Formula & Case & Theory & Remark & IR intensity per cell from the dynamic dipole normal to the surface [km/mol] \\
\hline
hydroxylated α-cristobalite SiO$_2$(101) (single silanols, 4.9 OH/nm²) & band of the Si-O stretch of OH bonded to Si (mixed with the bend of OH bonded to Si; motion of the slab's own bonds; 5 modes per cell) at the reacting site before the step O-SiMe3* + AlMe3 → O-AlMe2* + SiMe4 (earlier: SiMe3(NMe2) binds at O-H and loses NMe2 as HNMe2), simulation cell of 1.6 nm² & rev-vdW-DF2 & not checked against measurements & 360 \\